When Hf substituting for Ti (7-fold site) in Ti5Se4 in I4/m (1 in 15) is calculated with optB88-vdW, the density of states N(E) averaged over approximately EF ± 0.4 eV is 0.783 states/eV per atom. When the Rh_Mg^{0} defect in Mg3Y3RhCuZn in P3 (27-atom supercell, elemental reference states) is calculated with PBEsol, the ΔEf is -0.41 eV.